First-principles data

Compound, Space group, System, Functional, Remark, Result
bulk PdCl2, Pnnm, etch reaction PdCl2(s) + 2 HBr(g) → PdBr2(g) + 2 HCl(g), rev-vdW-DF2//r2SCAN+rVV10, only r2SCAN+rVV10 has a lab check's verdict; another spin state is close in energy, "overall reaction energy, normalised to the number of atoms removed 2.10 eV"
4H-SiC, -, "pair made of substitutional nitrogen on the carbon site and substitutional aluminum on the silicon site, 4H polytype, charge 0, on the Si site with 4 C at 1.88 to 1.89 Å and the C site with 4 Si at 1.88 to 1.90 Å, atom: Al with 3 C at 1.96 to 1.97 Å and 1 N at 2.00 Å, part of the defect", r2SCAN ΔSCF, "such values missed their lab check, which had only other elements", Al 2p binding energy minus that of aluminum substituting for silicon in charge state -1 1.08 eV; initial-state Al 2p binding-energy shift with respect to the Al_Si defect with charge -1 1.01 eV; Al 2p XPS shift due to final-state effects (referenced to aluminum substituting for silicon in the -1 charge state) 0.07 eV